First-principles data

compound  case  functional  remark  isotropic HFCC of ²⁹Si [MHz]  ²⁹Si dipolar hyperfine coupling T (A∥ = a$_{iso}$ + 2T) [MHz]
Si  nearest-neighbor Au$_\text{Si}$–Fe$_\text{i}$ pair, charge 0, spin 3/2, about Cs symmetry, nucleus: Si with 3 Si at 2.33 to 2.34 Å, 1 Au at 2.42 Å and 1 Fe at 2.91 Å, 2.91 Å from the atom with the most spin  r²SCAN on HSE06 geometries  the isotropic part lacks core polarization  -22.0  -2.16
4H-SiC  nearest-neighbor Si$_\text{C}$–Ti$_\text{Si}$ pair, 4H polytype, charge +1, spin 1/2, on the quasi-cubic site of C and the quasi-cubic site of Si, about C3v symmetry, nucleus: Si with 4 C at 1.84 to 1.98 Å and 1 Ti at 2.57 Å, 4.62 Å from the atom with the most spin, mean of 3 alike  r²SCAN on HSE06 geometries  the isotropic part lacks core polarization  -4.27  -3.25
β-Si$_3$N$_4$  nearest-neighbor C$_\text{N}$–Si$_\text{N}$ pair, charge -1, spin 1/2, on the N site with 3 Si at a mean 1.73 Å and the N site with 3 Si at a mean 1.73 Å, about C1 symmetry, nucleus: Si with 4 N at 1.69 to 1.73 Å, 2.99 Å from the atom with the most spin  r²SCAN on HSE06 geometries  this charge is never the stable one; the isotropic part lacks core polarization  -50.3  -1.79